optB88-vdW on rev-vdW-DF2 geometries run on bare Cu(111), ordered monolayer of the carboxylic acid C12H25NO2 (R-COOH → RCOO* + ½ H2, R = 11-aminoundecyl), 4.55 molecules per nm², 1 per cell (remark: not checked against measurements) finished: reaction energy per molecule (from the uncoated surface and the gas, negative if favourable) = -2.11 eV